Formula, Space group, System, Functional, Result
strontium nickel phosphide SrNi2P2, I4/mmm, "(103) facet, Ni-terminated, with P beneath", r2SCAN, outward relaxation of surface Ni atoms relative to the slab center -0.41 Å
RhSnS, P21/c, "(010) surface, ending in SnS over Rh", r2SCAN, outward relaxation of surface S atoms relative to the slab center -0.07 Å; outward relaxation of surface Sn atoms relative to the slab center 0.07 Å
RbVO5P, P212121, "(010) facet, O-terminated, with P, 2 O and O beneath", r²SCAN+U, outward relaxation of surface O atoms relative to the slab center 0.07 Å
gadolinium cobalt silicide GdCoSi, P4/nmm, "(001) facet, Gd-terminated, with Si beneath", r2SCAN, outward relaxation of surface Gd atoms relative to the slab center -0.09 Å
alpha-Gd2NCl3, -, "(110) facet, terminated by half a plane of Cl, with Cl, pattern: 2 of 2 that end so beneath", r2SCAN, outward relaxation of surface Cl atoms relative to the slab center -0.22 Å
barium manganese arsenide BaMn2As2, I4/mmm, "(101) facet, terminated by half a plane of Ba, with Mn beneath", r2SCAN, outward relaxation of surface Ba atoms relative to the slab center -0.43 Å
B19 AuTi, Pmma, "(100) facet, AuTi-terminated, with AuTi beneath", r2SCAN, outward relaxation of surface Ti atoms relative to the slab center -0.09 Å; outward relaxation of surface Au atoms relative to the slab center 0.02 Å
CuCdGaS3, Cm, "(010) surface, ending in CuCdGaS3 over CuCdGaS3", r2SCAN, outward relaxation of surface Cu atoms relative to the slab center -0.55 Å; outward relaxation of surface Ga atoms relative to the slab center -0.48 Å; outward relaxation of surface Cd atoms relative to the slab center -0.38 Å